- NaLiClBr (Pmm2, orthorhombic): r²SCAN+rVV10 V/N 26 Å3/atom
- TiNb$_{3}$C$_{3}$ (R3m, rhombohedral): r2SCAN meta-GGA V/N 12 Å3/atom
- Mg$_{2}$ZnO$_{3}$ (Immm, orthorhombic): DFT (PBEsol) V/N 9 Å3/atom
- Mg$_{2}$Pb$_{2}$SSe$_{3}$ (P3m1, trigonal): HSE06 hybrid DFT V/N 32 Å3/atom
- TiTaHfAl5 (P4/mmm): PET-OMat-S (machine-learned potential) V/N 17 Å3/atom
- HfSn$_{2}$Te$_{6}$ (P-3m1, trigonal), (0001) biaxial strain, ε = -1%: HSE06+D3(BJ) V/N 29 Å3/atom
- SiS (Cmc2$_{1}$, orthorhombic): r²SCAN+D3(BJ) V/N 22 Å3/atom
- MgScNO (P4/mmm, tetragonal), at a pressure of 10 GPa: HSEsol V/N 10 Å3/atom
- Ti$_{3}$MoRh$_{2}$ (P4/mmm, tetragonal): DFT (PBEsol) V/N 15 Å3/atom
- Ag$_{3}$PdNi (P2/m, monoclinic): HSE06 hybrid DFT (remark: doubtful) V/N 16 Å3/atom
- Ti6GaAs2 (P-62m): r2SCAN meta-GGA V/N 16 Å3/atom
- Al$_{3}$GaSb$_{2}$Bi$_{2}$ (Fmm2, orthorhombic): DFT (PBEsol) V/N 30 Å3/atom
- AgCN (P6mm, hexagonal): rVV10 (remark: doubtful: it relaxed to a cell whose proportions differ from the given one's by over 8%) V/N 18 Å3/atom
- BeHgZn2S4 (R3m, #160): DFT (PBEsol) V/N 19 Å3/atom
- LiAgB$_{2}$O$_{4}$ (I-4, tetragonal): vdW-DF3-opt1 V/N 8 Å3/atom
- Li$_{4}$CuPBrCl (Imm2, orthorhombic): optPBE-vdW V/N 21 Å3/atom